1. calcite-type VBO$_3$ (R$\bar{3}$c), start: r²SCAN+U: spin-polarised G0W0@r2SCAN+U E(lowest empty d) − E$_{CBM}$ (G0W0, r2SCAN+U starting point) 0.00 eV